Computed values

Q: What does r²SCAN+rVV10 give for CaSbS$_2$F (P4/nmm, tetragonal)?
A: The D(E$_F$) with spin-orbit interaction is 0.001 per eV per atom.

Q: What does r²SCAN+rVV10 give for La3PtBi (Cmcm)?
A: The D(E$_F$) with spin-orbit interaction is 0.90 per eV per atom.

Task: estimate the r2SCAN result for MgPd2Sb (P63/mmc).
Answer: D(E$_F$) with spin-orbit interaction 0.27 per eV per atom

Q: What does r2SCAN give for TaNbInC (P$\bar{3}$m1, trigonal)?
A: The D(E$_F$) with spin-orbit interaction is 0.43 per eV per atom.